DFT results

* amorphous SiO2 surface with 4.1 OH groups per nm², band of the umbrella of CH3 bonded to C (one mode per cell) at the reacting site before the step O-H* + O-Si(nPr)Cl2* → (O)2Si(nPr)Cl* + HCl (earlier: Si(nPr)Cl3 binds at O-H and loses Cl as HCl), 1.5 nm² per periodic cell: DFT-PBEsol (remark: not checked against measurements; one small patch, and a learned potential made the glass) infrared intensity (per cell, field normal to the surface) 0.1 km/mol